When a T-phase (P42/nmc) Hf0.5Zr0.5O2 (001) film with 8 layers of metal ions and vacuum on both sides (hkl for a 3.6 × 3.6 × 5.2 Å cell, Hf/Zr planes alternating, 2 × (O → 2 F) per face per 26 Å²) is calculated with r2SCAN+rVV10 (remark: not checked against measurements; it may have no barrier to the lower form; only metastable), the interplanar spacing of cation planes 1 and 2, indexed from the surface with the higher vacuum energy level is 2.787 angstrom, the interplanar spacing of cation planes 2 and 3, indexed from the surface with the higher vacuum energy level is 2.566 angstrom, the interplanar spacing of cation planes 3 and 4, indexed from the surface with the higher vacuum energy level is 2.577 angstrom, the interplanar spacing of cation planes 4 and 5, indexed from the surface with the higher vacuum energy level is 2.580 angstrom, the interplanar spacing of cation planes 5 and 6, indexed from the surface with the higher vacuum energy level is 2.576 angstrom and the interplanar spacing of cation planes 6 and 7, indexed from the surface with the higher vacuum energy level is 2.563 angstrom.